[r²SCAN+U] TiV2O4 (space group Fd-3m, No. 227): modulus of rigidity (G) = 68 GPa, modulus of elasticity in tension = 181 GPa
[r²SCAN] Y2MnSi2 (space group C2/m, No. 12): modulus of rigidity (G) = 70 GPa, modulus of elasticity in tension = 167 GPa
[r²SCAN] CaRh2Si (space group P63/mmc): modulus of rigidity (G) = 62 GPa, modulus of elasticity in tension = 161 GPa
[r²SCAN] Cs3Tl2I7 (space group I4/mmm, No. 139): modulus of rigidity (G) = 4 GPa, modulus of elasticity in tension = 12 GPa
[r²SCAN] Cd4Te3Se (space group Pmm2, No. 25): modulus of rigidity (G) = 14 GPa, modulus of elasticity in tension = 39 GPa
[r²SCAN+rVV10] CdSn2As2 (space group R-3m, No. 166): modulus of rigidity (G) = 27 GPa, modulus of elasticity in tension = 69 GPa
[r²SCAN] RuBe3 (space group I4/mmm, No. 139): modulus of rigidity (G) = 142 GPa, modulus of elasticity in tension = 340 GPa
[r²SCAN] U2Os3Al (space group R-3m, No. 166): modulus of rigidity (G) = 42 GPa, modulus of elasticity in tension = 117 GPa
[r²SCAN] AgGe12Si16As3 (space group P1, No. 1): modulus of rigidity (G) = 55 GPa, modulus of elasticity in tension = 134 GPa
[r²SCAN+rVV10] Ag3Hg2In3Te8 (space group P-4): modulus of rigidity (G) = 13 GPa, modulus of elasticity in tension = 37 GPa
[r²SCAN] HfCu4Au (space group F-43m): modulus of rigidity (G) = 78 GPa, modulus of elasticity in tension = 204 GPa
[r²SCAN] Ti3Cd3O (space group Fd-3m, No. 227): modulus of rigidity (G) = 47 GPa, modulus of elasticity in tension = 124 GPa
[r²SCAN] CaCu2O2 (space group I41/amd, No. 141): modulus of rigidity (G) = 31 GPa, modulus of elasticity in tension = 83 GPa
[r²SCAN] CaMgPt2P2 (space group Pmc21, No. 26): modulus of rigidity (G) = 41 GPa, modulus of elasticity in tension = 109 GPa
[r²SCAN] A15-type V3Ge: modulus of rigidity (G) = 67 GPa, modulus of elasticity in tension = 181 GPa
[r²SCAN+U] K2Mn3F8 (space group Cmmm): modulus of rigidity (G) = 23 GPa, modulus of elasticity in tension = 62 GPa